Calculated properties

crystal & symmetry & case & functional & lowest principal plasma energy [eV] & ratio of the second-largest to the largest principal plasma energy & R(555 nm) [%] & negative of the ratio of the real to the imaginary part of the permittivity at 555 nm & L* & colour coordinate a* \\
\hline
Co$_2$Mg$_3$CaH$_{12}$ & P$\bar{4}$m2, #115 & wavelength: 555, thickness: 200 & r2SCAN & 1.97 & 1 & 17 & 0.00 & 51 & 26 \\